Simulation summary

| formula | space group | case | method | energy in LDA above the mixture of its competing phases [meV per atom] |
|---|---|---|---|---|
| CoH3TeO6 | #173 | compare: mixture | LDA against the same mixture | 24 |
| Mg2TiO3(TeO3) | #147 | compare: mixture | LDA against the same mixture | 40 |
| TiSi2O6 | C2 | compare: mixture | LDA against the same mixture | 68 |